DFT results

1. clean p(2×2) Ge(100) with tilted (buckled) surface dimers and adsorbed CH3, undissociated, 0.78 molecules/nm²: r2SCAN+rVV10 Q_Bader(adsorbate), net -0.31 e, adsorption-induced vacuum level shift -0.15 eV, modulus of the adsorbate's Hirshfeld-projected spin magnetic moment 0.00 μ_B
2. GaN with 8.33% cation-site Lu doping in the layered-hexagonal (h-BN-type) phase, layers held planar, epitaxially strained to the (0001) plane of the wurtzite phase at +1% biaxial strain, single Ga44Lu4N48 SQS: HSE06 on r2SCAN+rVV10 geometries (remark: not checked against measurements) top of the valence band relative to that in the wurtzite film after aligning at the anion sites 0.43 eV, CBM relative to the wurtzite film's CBM (anion-aligned) 0.25 eV
3. a-InGaZnO4 at a low density of 4.75 g/cm³, In atom (bonded to 5 O; 2.76 Å from the defect) at interstitial H (charge +1; as a hydroxyl; nearest metals In at 2.6 Å, In at 2.6 Å, Zn at 2.8 Å, In at 2.8 Å and Zn at 3.0 Å): LAK on r2SCAN geometries (remark: such values missed their lab check, which had only other elements; a learned potential made the glass) nuclear quadrupole interaction constant C_Q(¹¹⁵In) -141 MHz
4. hydroxylated α-Al2O3(0001), with 15.3 bridging OH per nm², after adsorbing 0.7 HCl per nm², 1.37 nm² cell: r2SCAN+rVV10 vacuum-referenced valence-band maximum (VBM) of the slab -6.65 eV, E_CBM − E_vac of the slab -1.24 eV
5. charge-compensated Gd-doped tetragonal HfO2 (P42/nmc) with Gd on 6.25% of cation sites and vacancies on 1.56% of O sites, in-plane lattice fixed to the polar phase's (001) plane at -2% biaxial strain, most stable orientation of this phase, one Hf30Gd2O63 special quasirandom structure: DFT (LDA) (remark: not checked against measurements) smallest of the three pseudocubic lattice parameters 4.896 Å, pseudocubic lattice parameter bpc, with apc ≤ bpc ≤ cpc 5.075 Å, longest pseudocubic lattice constant 5.095 Å
6. amorphous phase of In-Ga-Zn-O with 2:1:1 cation stoichiometry, Ga atom (bonded to 6 O; 3.95 Å from the defect) at an O vacancy holding two H (charge 0; as two H on metals; the missing O was bonded to 1 In, 1 Ga and 2 Zn; nearest metals In at 1.9 Å, Ga at 2.0 Å, Zn at 2.1 Å, Zn at 2.2 Å and Zn at 3.6 Å): DFT (r2SCAN) (remark: such values missed their lab check; a learned potential made the glass) ⁷¹Ga quadrupolar coupling constant C_Q -15.3 MHz, quadrupolar asymmetry 0.65
7. La-doped polar orthorhombic HfO2 (Pca2₁) with La on 6.25% of cation sites and charge-compensating vacancies on 1.56% of O sites, (111) film, -3% biaxial strain, Hf30La2O63 SQS cell, single domain, axis 1 = long axis, axis 3 ∥ P (fluorite reference): r2SCAN+rVV10 (remark: not checked against measurements) piezoelectric coefficient e33 -1.94 C/m², piezoelectric coefficient e31 -1.10 C/m², piezoelectric coefficient e32 -1.78 C/m², piezoelectric coefficient e15 -0.09 C/m², piezoelectric coefficient e24 0.73 C/m²
8. methylated amorphous SiO2 (a model of SiOCH), with 2.8 Si-CH3 and 1.4 OH per nm², reaction O-[C3H9Si]* + Ru(acac)2(CO)2 → O-Ru(acac)(CO)2* + [C3H9Si]acac (Ru(acac)2(CO)2 = bis(acetylacetonato)dicarbonylruthenium) at a full inhibitor layer of (dimethylamino)trimethylsilane (bound by SiMe3(NMe2) + H* → SiC3H9* + C2H7N; 0.7 per nm²), 1.45 nm² cell: r2SCAN+rVV10 (remark: one patch of a glass that a learned potential made; the slab may have a lower form) reacting Si-O distance at the transition state (shorter of two) 2.02 Å, max of the two reacting Si-O distances at the TS 2.11 Å, TS Ru–O distance (reacting, shortest of 3) 2.05 Å, d(Ru–O)_TS, longest of 3 reacting pairs 2.12 Å